Calculated properties

- thermal ALD of PtSi on Si-terminated PtSi(011) (axes b < a < c) from Pt(acac)2, then SiH4, then H2, doses: 10 Pa for 2 s then 100 Pa for 10 s then 100 Pa for 10 s, with 5 s purges, acac: acetylacetonate: a mean-field microkinetic model on rev-vdW-DF2 (worse than guessing on published processes) (remark: this model missed its lab check; the model has no sink for the precursor's carbon, so any that stays limits growth; saturation is unsure, as dense layers rebuild the surface; no growth of PtSi, with solid SiO2 favoured; that may be false, as this functional puts deposition too far uphill) net areal density of Pt atoms added per cycle at 100 °C 0.00 atoms/nm², net areal density of Si atoms added per cycle at 100 °C 0.00 atoms/nm²